{"compound": "AlSrGeH", "space_group": "P3m1", "system": "+2% biaxial strain in (0001), no Poisson relaxation", "method": "GLLB-SC", "electron effective mass [electron masses]": 0.24}
{"compound": "AlBaGeH", "space_group": "P3m1", "system": "(0001) biaxial strain, ε = +1%", "method": "BLYP", "remark": "doubtful", "electron effective mass [electron masses]": 0.33}
{"compound": "magnesite (MgCO3)", "space_group": "R-3c", "system": "+1% biaxial strain in the (0001) plane", "method": "PBE+D3", "electron effective mass [electron masses]": 1.19}
{"compound": "C", "space_group": "Fd3̄m", "experimental value": "electron mass 0.386 m_e (diamond, single crystal, conductivity, time-resolved cyclotron resonance)", "method": "PBEsol", "electron effective mass [electron masses]": 0.40}